DFT results

Sc4TiSb5 (I4/mmm) / PET-OMat-S (machine-learned potential) / elastic constant C44: 18.84 GPa / Poisson's ratio (Hill average): 0.290 / longitudinal speed of sound in a polycrystal: 4.436 km/s / transverse speed of sound in a polycrystal: 2.410 km/s / elastic Debye temperature: 274.6 K
Mg3Y3CuGe2 (P-62m) / DFT-PBEsol / elastic constant C44: 73.82 GPa / Poisson's ratio (Hill average): 0.209 / longitudinal speed of sound in a polycrystal: 5.430 km/s / transverse speed of sound in a polycrystal: 3.295 km/s / elastic Debye temperature: 393.4 K
MgAg2SiS4 (I-42m) / MACE-MPA-0+D3(BJ) (machine-learned potential) / elastic constant C44: 14.35 GPa / Poisson's ratio (Hill average): 0.408 / longitudinal speed of sound in a polycrystal: 4.555 km/s / transverse speed of sound in a polycrystal: 1.793 km/s / elastic Debye temperature: 218.0 K
ScPd2Ga (P6_3/mmc) / PET-OMat-S (machine-learned potential) / elastic constant C44: 25.23 GPa / Poisson's ratio (Hill average): 0.364 / longitudinal speed of sound in a polycrystal: 4.555 km/s / transverse speed of sound in a polycrystal: 2.109 km/s / elastic Debye temperature: 272.7 K
YScRuAg (P4mm) / PET-OMat-S (machine-learned potential) / elastic constant C44: 34.17 GPa / Poisson's ratio (Hill average): 0.321 / longitudinal speed of sound in a polycrystal: 4.294 km/s / transverse speed of sound in a polycrystal: 2.207 km/s / elastic Debye temperature: 269.9 K
Mg3PtAl3Ge2 (P-62m) / PET-OMAD-S (machine-learned potential) / elastic constant C44: 46.61 GPa / Poisson's ratio (Hill average): 0.278 / longitudinal speed of sound in a polycrystal: 5.151 km/s / transverse speed of sound in a polycrystal: 2.858 km/s / elastic Debye temperature: 365.5 K
La3Pd2CuAl3 (P-62m) / MACE-MPA-0 (machine-learned potential) / elastic constant C44: 44.49 GPa / Poisson's ratio (Hill average): 0.312 / longitudinal speed of sound in a polycrystal: 3.968 km/s / transverse speed of sound in a polycrystal: 2.075 km/s / elastic Debye temperature: 245.4 K
CaRh2Ge2 (P4/nmm) / PET-OMat-S (machine-learned potential) / elastic constant C44: 36.92 GPa / Poisson's ratio (Hill average): 0.359 / longitudinal speed of sound in a polycrystal: 4.752 km/s / transverse speed of sound in a polycrystal: 2.230 km/s / elastic Debye temperature: 283.6 K
Nb6CuAs2 (P-62m) / MACE-MPA-0 (machine-learned potential) (remark: doubtful: the cell is unstable against strain in DFT) / elastic constant C44: 66.47 GPa / Poisson's ratio (Hill average): 0.364 / longitudinal speed of sound in a polycrystal: 5.329 km/s / transverse speed of sound in a polycrystal: 2.466 km/s / elastic Debye temperature: 324.8 K
BaMg2Zn2Ge2 (R-3m) / PET-OMat-S (machine-learned potential) / elastic constant C44: 32.45 GPa / Poisson's ratio (Hill average): 0.266 / longitudinal speed of sound in a polycrystal: 3.787 km/s / transverse speed of sound in a polycrystal: 2.138 km/s / elastic Debye temperature: 251.0 K
Ta2NiAl3 (P6_3/mmc) / PET-OMat-S (machine-learned potential) / elastic constant C44: 115.9 GPa / Poisson's ratio (Hill average): 0.217 / longitudinal speed of sound in a polycrystal: 5.879 km/s / transverse speed of sound in a polycrystal: 3.533 km/s / elastic Debye temperature: 474.1 K
Fe2Co3Ni2 (R3m) / PET-OMat-S (machine-learned potential) / elastic constant C44: 48.92 GPa / Poisson's ratio (Hill average): 0.326 / longitudinal speed of sound in a polycrystal: 5.316 km/s / transverse speed of sound in a polycrystal: 2.700 km/s / elastic Debye temperature: 404.4 K